PBE run on TaNiSi [Pnma] finished: magnetic moment per atom = 0.0 μB/atom
r2SCAN+rVV10 run on Tl5AsS4 [Cm] finished: magnetic moment per atom = 0.0 μB/atom
PBE run on YSi [Fm-3m] finished: magnetic moment per atom = 0.0 μB/atom
rev-vdW-DF2 run on hexagonal TaTeSe [P6_3mc] (remark: the magnetic order is undecided) finished: magnetic moment per atom = 0.1 μB/atom
r²SCAN run on monoclinic Ta3B8 [C2/m] finished: magnetic moment per atom = 0.0 μB/atom
r2SCAN+U run on triclinic Ag3Ti2F14 [P1] finished: magnetic moment per atom = 0.1 μB/atom
r²SCAN run on tetragonal TiCo2Al5 [I4/mmm] finished: magnetic moment per atom = 0.0 μB/atom
r²SCAN run on monoclinic Lu2YPt2 [P2_1/m] finished: magnetic moment per atom = 0.0 μB/atom
PBE run on monoclinic CsGaSe3 [P2_1/c] finished: magnetic moment per atom = 0.0 μB/atom
r2SCAN+rVV10 run on monoclinic Na3ScI2Br4 [P2_1/c] finished: magnetic moment per atom = 0.0 μB/atom
r²SCAN run on monoclinic Ca2CrRuO6 [P2_1/c] finished: magnetic moment per atom = 0.0 μB/atom
r²SCAN run on SrZr4(PO4)6 [R-3] finished: magnetic moment per atom = 0.0 μB/atom
PBE run on monoclinic K2Mn3S4 [P2/c] finished: magnetic moment per atom = 0.0 μB/atom
PBE run on orthorhombic LaRh2Ga3 [Cmmm] finished: magnetic moment per atom = 0.0 μB/atom
r²SCAN run on monoclinic Cs3LiBS4 [C2/m] finished: magnetic moment per atom = 0.0 μB/atom
r2SCAN+rVV10 run on monoclinic cesium lead trichloride [P2_1/m] finished: magnetic moment per atom = 0.0 μB/atom
r²SCAN run on rhombohedral InPaF6 [R-3m] finished: magnetic moment per atom = 0.0 μB/atom
r2SCAN+rVV10 run on monoclinic AgTe2Br [P2_1/c] finished: magnetic moment per atom = 0.0 μB/atom
r²SCAN run on orthorhombic Sr2MgP2 [Pnma] finished: magnetic moment per atom = 0.0 μB/atom
r2SCAN+D4 run on monoclinic LaVON2 [Pc] finished: magnetic moment per atom = 0.0 μB/atom
r²SCAN run on rhombohedral Sr3Er2O6 [R-3c] (remark: 4f moments left out) finished: magnetic moment per atom = 0.0 μB/atom
PBE run on Cs6RbSbTe [P-6] finished: magnetic moment per atom = 0.0 μB/atom
PBE run on rhombohedral Mn2Ni3Pt3 [R-3m] finished: magnetic moment per atom = 1.2 μB/atom
r²SCAN run on cubic RuIrZn2 [Fm-3m] finished: magnetic moment per atom = 0.3 μB/atom